Computed values

At the rev-vdW-DF2 on r2SCAN+rVV10 geometries level, a single Re atom on freestanding graphene containing a 21.8° tilt grain boundary composed of 5-7 rings (remark: the same calculation in r2SCAN+rVV10 missed its lab check) shows an energy change from an adatom on the pristine sheet to the most stable site of -0.33 eV and a transition-state energy for passing through the sheet, relative to an adatom on the pristine sheet of 1.81 eV.

At the HSE06 ΔSCF on r2SCAN geometries level, interstitial H in zinc-blende InP (F-43m) (charge -1, atom: P with 4 In at 2.53 to 2.56 Å, 3.0 Å from the defect) (remark: such values missed their lab check, which had only other elements; one k-point can split like atoms by about 0.3 eV) shows an E_B(P 2p) − E_B(P 2p, perfect crystal) of -0.44 eV.

According to B3LYP-D4/C-PCM, the aqueous cleavage of the Si-N bond of SiCl(OH)2-NHSiH3 (a cluster model of nitride with leftover Cl) by OH⁻ (plus 3 explicit H2O, etchant conc. 1 M, proceeding associatively) (remark: this method missed its lab check; a lower path may exist; ωB97M-V's Si-N barriers are far below those from measured etch rates) has a Gibbs free energy increase at 25 °C between the two points that define the ωB97M-V barrier of 66.4 kJ/mol.

At the r2SCAN level, P_Ge–Fᵢ in germanium-I (at the measured lattice, charge 0, atom: P with 4 Ge at 2.40 to 2.62 Å, part of the defect) shows a ground-state partial charge on phosphorus from Bader analysis of -0.60 e.

According to harmonic transition-state theory on rev-vdW-DF2, the surface reaction Al(CH₃CH(CH₂)CH₃)(Me-amd)(ads) → Al(Me-amd)(ads) + CH₃CH(CH₂)CH₃(ads) on Al₃Sc(111) (Al/Sc termination) (Me-amd: N,N'-dimethylacetamidinate) (remark: this method missed its lab check on barriers) has a lg(k_fwd/s⁻¹) at 200 °C of 1.5, a lg(k_fwd/s⁻¹) at 300 °C of 3.8, a lg(k_fwd/s⁻¹) at 400 °C of 5.4 and a base-10 logarithm of the per-site reverse rate constant in s⁻¹ at 300 °C and unit coverages of 8.7.

According to r2SCAN, a single O atom inserted into amorphous Ta₅₀N₃₂O₁₈ (not ZPE-corrected, lowest-energy site of one cell, surrounding Ta atoms at 2.04, 2.14, 2.15 and 2.28 Å) (remark: not checked against measurements; a learned potential made the glass) has an energy change per atom on dissolving from triplet O₂ gas into the most stable site of -4.44 eV.

According to r2SCAN+rVV10 on rescaled rev-vdW-DF2 geometries, Cu in place of one Si atom 2.3 Å below the Mo/Si-terminated tetragonal MoSi2(110) surface (remark: the same calculation in rev-vdW-DF2 missed its lab check on pure metals) has a substitution energy of Cu for Si relative to bulk Cu and bulk Si of 1.85 eV.

At the r2SCAN + a Boltzmann size-effect model level, D019 MoRh₃ (P6₃/mmc, #194) (J ⟂ [1̄21̄0] within the (101̄1) surface plane, single crystal, Fuchs-Sondheimer-type diffuse surfaces with p = 0) (remark: not checked against measurements; its bulk resistivity comes from a calculation that missed its lab check) shows a 295 K resistivity of a 5 nm-thick film of 32.6 uOhm cm, a 295 K resistivity of a 10 nm-thick film of 26.0 uOhm cm and a 295 K resistivity of a 20 nm-thick film of 22.6 uOhm cm.

According to rev-vdW-DF2//r2SCAN+rVV10, dicobalt hexacarbonyl tert-butylacetylene adsorbed on bare MgO(100) (coverage 0.71 per nm², intact) (remark: not checked against measurements) has an electronic adsorption energy ΔE_ads, exothermic negative of -0.78 eV.

At the a mean-field microkinetic model on r2SCAN+rVV10//rev-vdW-DF2 (worse than guessing on published processes) level, the PtF₆/SiH₂I₂ thermal ALD process for PtSi on Si-terminated PtSi(011) (b < a < c) (doses: 10 Pa for 2 s then 100 Pa for 10 s, with 5 s purges) (remark: this model missed its lab check; saturation is unsure, as dense layers rebuild the surface; no growth of PtSi; that may be false, as this functional puts deposition too far uphill) shows a net number of Pt atoms deposited per unit area per cycle at 200 °C of 0.00 atoms/nm², a net number of Si atoms deposited per unit area per cycle at 200 °C of 0.00 atoms/nm², a net number of Pt atoms deposited per unit area per cycle at 300 °C of 0.00 atoms/nm² and a net number of Si atoms deposited per unit area per cycle at 300 °C of 0.00 atoms/nm².

At the r2SCAN on HSE06 geometries level, the In_Al defect in corundum (aluminum(III) oxide) (charge +1, spin 1/2, about C1 symmetry, nucleus: O with 4 Al at 1.89 to 2.10 Å, 2.39 Å from the atom with the most spin) shows a ¹⁷O C_Q of -3.78 MHz and a spin-up minus spin-down electron count in the atom's Voronoi cell of 0.311 electrons.

According to HSE06, nitrogen incorporated in place of oxygen in an amorphous oxide of In, Ga and Zn in the atomic ratio 3:2:1 (oxygen site, original nearest neighbors: Zn 2.01 Å, In 2.04 Å, In 2.10 Å) (remark: a learned potential made the glass; not checked against measurements, and a related check on crystals missed; one site in one model) has a reaction energy for filling the oxygen vacancy with ½N₂ (charge state 0 → -1, Fermi level at the CBM, negative if favorable) of 1.01 eV and a reaction energy for filling the oxygen vacancy with ½N₂ (charge state +2 → -1, Fermi level at the CBM, negative if favorable) of 1.10 eV.

According to r2SCAN+rVV10, a substrate-free HfO₂ film with a thickness of 5 cation layers, cut parallel to the (111) plane of the polar Pca21 crystal (c as the polar axis, O exchanged for F on the negative surface and F⁻ adsorbed on the positive surface, 1 of each per 1×2 cell of area 90 Å²) (remark: not checked against measurements; includes the effect of the field from its faces' net charge) has an excess stress per surface in the direction of the 7.11 Å cell edge (positive values tensile) of 3.62 N/m, an excess in-plane normal force per unit width per face perpendicular to the 7.11 Å cell edge (positive in tension) of 3.18 N/m and an absolute off-diagonal in-plane component of the excess stress tensor per face, with one axis along the 7.11 Å cell edge of 0.04 N/m.

According to r2SCAN-D4//ωB97X-D3(BJ), the process RhCl₂(NH₂)(g) + e⁻ → RhCl(NH₂)(g) + Cl⁺(g) + 2e⁻ (remark: not checked against measurements; a ground state's spin is unsure) has a reaction threshold energy from thermochemistry at 0 K of 16.22 eV.

At the HISS level, a Si dangling bond (backed by three N) with added S near the interface of SiO2 on Si3N4 (2.0 Å into the a-Si₃N₄ from interface 1) (remark: one site in one model; the site was built around H, so may be tight; a lower structure may be missing; not checked against measurements) shows a passivation reaction energy (negative if exothermic) exchanging atoms with orthorhombic S8 (Fermi level at mid-gap of amorphous Si3N4) of -1.64 eV and a H₂S passivation energy with H₂ as by-product, negative when exothermic, Fermi level mid-gap in amorphous Si₃N₄ of -1.14 eV.

At the CCSD(T)//ωB97X-D3(BJ) level, the dipolar dissociation (DD) channel e⁻ + CHFI₂ → H⁻ + [CFI₂]⁺ + e⁻ (gas phase) (remark: not checked against measurements) shows a reaction threshold energy from thermochemistry at 0 K of 10.93 eV.

At the ωB97M-V//ωB97X-D3(BJ) level, gaseous Fe(O2CH)2 (name: bis(formato)iron) (remark: not checked against measurements) shows a vertical ionization energy of 9.47 eV, an adiabatic ionisation energy of 9.00 eV, an EA_ad (rearranged anion structure) of 1.23 eV and a vertical photodetachment energy of the anion in its rearranged form of 2.34 eV.

According to r2SCAN, an O atom (of a hydroxyl; neighbours Zn at 2.12 Å (which has 5 O), Zn at 2.14 Å (4 O), In at 2.25 Å (5 O); H at 0.972 Å; 0.97 Å from the defect) at an O vacancy holding two H (charge +2; as one H on metal and a hydroxyl; the missing O was bonded to 1 In and 3 Zn; nearest metals Zn at 2.0 Å, Zn at 2.3 Å, Zn at 2.4 Å, In at 2.4 Å and Zn at 3.2 Å) in amorphous In-Zn-O with In:Zn = 1:3 (remark: not checked against measurements; a learned potential made the glass; without the cell's charged background, about 0.2 eV higher per unit of positive charge; with the core hole its sign may differ) has an O 1s BE shift (initial state only) vs. mean O BE of the defect-free film of 0.95 eV and a defect-induced initial-state shift in the O 1s binding energy of the same atom of 1.49 eV.

According to r2SCAN+rVV10, wurtzite GaN with 33.3% Gd on the cation sublattice (unstressed, disorder represented by a single Ga₃₂Gd₁₆N₄₈ quasirandom cell) (remark: not checked against measurements) has a unit-cell edge length a of 3.404 Å and a c-axis lattice parameter of 5.354 Å.

At the transition-state theory on HSE06-D3(BJ)//r2SCAN+rVV10 level, MoCl5 adsorbed on a full inhibitor layer of butylamine (bound by BuNH2 → C4H11N*; 1.7 per nm²) on a-Si₃N₄ surface bearing 4.3 NH₂ groups and 4.3 NH groups per nm² (at a gas pressure of 10 Pa, in a 1.16 nm² simulation cell) (remark: not checked against measurements; its electronic state is in doubt; one patch of a glass that a learned potential made; the slab has a lower form; with estimated vibrations) shows a log10(equilibrium coverage) of the molecularly adsorbed species at 400 °C, as a fraction of sites and with reactions neglected of 0.0.

According to r2SCAN, an O atom (bonded to 2 In, 1 Ga and 1 Zn at 2.04 to 2.22 Å) in amorphous indium gallium zinc oxide with an atomic ratio of In:Ga:Zn = 4:1:1 (defect-free quenched configuration #4) (remark: such values missed their lab check; a learned potential made the glass) has a ¹⁷O C_Q of 3.13 MHz and a quadrupolar asymmetry of 0.45.

At the r2SCAN level, the Al vacancy on Al/Li-terminated L12 Al3Li(111) (top atoms shifted to the lowest form found in the cut's own cell) (remark: not checked against measurements; its lowest form is Al vacancy plus Li on Al's site plus Al on Li's site; a lower form of the defect may exist; this form of the face wouldn't be stable in equilibrium) shows an E_form^eff (T = 300 °C, vs. bulk crystal at exact stoichiometry) of 0.23 eV.

According to LC-ωPBE-D3(BJ)/SMD//B3LYP-D4, H₂O₂ + Si(GeH₃)(OSiH₃)₃ → H₂O + Si(OGeH₃)(OSiH₃)₃ (in water) (1 M in pure H2O, no dissociation, no explicit solvent waters) (remark: checked against only a few measurements) has a free energy of reaction ΔG_r (T = 25 °C) of -467.4 kJ/mol.

According to r2SCAN+rVV10, a shorted thin-film capacitor of wurtzite-structured Al₀.₆₇Sc₀.₃₃N(0001) with Ti-terminated TiN(111) as top and bottom electrodes (8 cation planes thick, ordered alloy with zigzag chains of the rarer cation, at -2% biaxial strain, rock-salt TiN strained to fit the film, abrupt single-domain model) (remark: this method missed its lab check; the electrode is strained by up to 7.5%; includes any change in the interface's bonding) has a ΔΦ_B for electrons (P away from electrode − P toward electrode) of -1.20 eV, a Δφ_Bn on switching P from pointing toward the electrode to pointing away from it, scaled to the thick-film limit of -1.12 eV and an effective screening length of the electrodes of -0.041 Å.

At the r2SCAN level, an O atom (bonded to 1 In and 2 Ga; 3.75 Å from the defect) at an O vacancy (charge 0; the missing O was bonded to 1 In and 2 Ga; nearest metals In at 1.6 Å, Ga at 1.7 Å, Ga at 2.9 Å, In at 3.1 Å and Zn at 3.4 Å) in amorphous In-Ga-Zn oxide (In:Ga:Zn = 1:2:1) (remark: such values missed their lab check; a learned potential made the glass; includes a lasting rearrangement of the glass) shows a ¹⁷O C_Q of 6.05 MHz and a quadrupolar asymmetry of 0.24.

At the ωB97M-V/SMD//B3LYP-D4 level, aqueous-phase OH⁻ attack cleaving the Zr–N linkage of the ZrF₃-NHZr(OH)₃ cluster representing an oxidized zirconium nitride surface (hydrolysis reaction, 3 additional explicit waters, etchant concentration 1 mol/L) (remark: this method missed its lab check; includes the metal's uptake of water; the metal may hold too few waters; forms with a further bridge, which can be much lower, were left out) shows a G(reactant complex) − G(separated reactants) at 25 °C of -192.1 kJ/mol, a Gibbs energy of the activated complex for zirconium–nitrogen bond rupture minus that of the isolated reactants at 25 °C of -147.9 kJ/mol and a ΔG(separated reactants → product complex) at 25 °C of -249.5 kJ/mol.

At the r2SCAN+rVV10 level, the etch step (*Ge)(*Si)(*SiCl)GeCl + HCl(g) → (*Ge)(*Si)GeCl2 + *SiHCl (HCl breaking the Ge-Si dimer bond) on Si₀.₅Ge₀.₅(100)-2×1 with one Cl saturating the dangling bond of each dimer atom (at the Ge that starts bonded to Cl at 2.16, Si at 2.41, Si at 2.47 and Ge at 2.44 Å, whose 2.47 Å bond breaks, 1.22 nm² cell) (remark: one random arrangement of the alloy) shows an interatomic distance between the newly bonded Ge and Cl atoms in the product of 2.17 Å and an interatomic distance between the newly bonded Si and H atoms in the product of 1.49 Å.

At the rev-vdW-DF2 level, Pd adsorbed on free-standing single-layer 2H-MoS₂ (remark: such values missed their lab check) shows a charge-state transition level (+/0) referenced to the VBM of -0.25 eV, a charge-state transition level (+/0) under the CBM of 1.98 eV and a charge-state transition energy E(+1/0) on the absolute vacuum scale of -6.41 eV.

According to scalar-relativistic LDA, an isolated pair of neutral Nb and Xe atoms (lowest electronic state found, head-on collision, by centre-of-mass energy) (remark: not checked against measurements) has a turning-point distance for a collision energy of 1 eV of 2.272 Å, a turning-point distance for a collision energy of 3 eV of 2.103 Å, a turning-point distance for a collision energy of 10 eV of 1.850 Å, a turning-point distance for a collision energy of 30 eV of 1.576 Å, a turning-point distance for a collision energy of 100 eV of 1.260 Å and a turning-point distance for a collision energy of 300 eV of 0.974 Å.

According to optB88-vdW//rev-vdW-DF2, the reaction Si2H6* → 2 SiH3* on Si-terminated C54-TiSi2(111) precovered with 4.4 CH3CH(CH3)O per nm² (cell cross-section 1.36 nm^2) (remark: the same calculation in rev-vdW-DF2 missed its lab check on clean surfaces' barriers; the surface itself rearranges; the layer rearranges into a lower form than its reference; an adsorbed state may be short-lived; the layer has a lower arrangement that the search missed; counts from the reactant's rearranged layer; the top may be too high, as its layer is in a higher form than the reactant's; the search may have missed a lower arrangement of the layer; only an estimate, as no saddle converged) has an activation energy (E_a) relative to the adsorbed reactant state of 1.65 eV.

At the rev-vdW-DF2 level, Se-substitutional Y in freestanding ML 2H-MoSe₂ (remark: a lower bound, as the guest's own compounds aren't counted; not checked against measurements) shows a neutral-state formation energy at Mo-rich chemical potentials, with hexagonal close-packed yttrium as the Y source of 0.46 eV and a neutral-state formation energy at Se-rich chemical potentials, with hexagonal close-packed yttrium as the Y source of 1.38 eV.

At the transition-state theory on rev-vdW-DF2//r2SCAN+rVV10 level, the reaction O-H* + MoO2Cl2 → O-MoO2Cl* + HCl at a full inhibitor layer of ethanol (bound by EtOH + OH* → C2H5O* + H2O; 3.4 per nm²) on amorphous WO₃ slab with a surface OH density of 4.1 per nm², modeling the native oxide on tungsten (at a gas pressure of 10 Pa, in a 1.46 nm² simulation cell) (remark: not checked against measurements; one patch of a glass that a learned potential made; with estimated vibrations) shows an E_a(from adsorbed state, 400 °C) in the Arrhenius rate law of 1.07 eV, a log10 of the rate constant from the adsorbed state in s⁻¹ at 400 °C of 5.2, a decadic logarithm of the reverse reaction rate constant, k in s⁻¹, at 400 °C of 10.4 and a log10 of the reaction probability per surface collision at 400 °C of -7.6.